hcp cobalt metal by PBEsol+DMFT -> largest lasting moment of a d shell in the paramagnet 0.637 μB, largest instantaneous moment of a d shell 1.582 μB